InGaZnO<sub>4</sub> quenched into the amorphous state at 270 K ps⁻¹, Zn atom (bonded to 4 O; 3.56 Å from the defect) at an O vacancy (charge +2; the missing O was bonded to 1 In, 1 Ga and 1 Zn; nearest metals In at 2.6 Å, Zn at 2.7 Å, Zn at 2.8 Å, Ga at 2.9 Å and In at 3.1 Å); r2SCAN (remark: not checked against measurements; a learned potential made the glass; includes a lasting rearrangement of the glass; without the cell's charged background, about 0.2 eV higher per unit of positive charge; with the core hole its sign may differ); initial-state chemical shift of the Zn 1s binding energy from its mean in the defect-free film: 0.01 eV; Zn 1s binding energy shift without final-state effects, relative to the same atom in the absence of the defect: 0.07 eV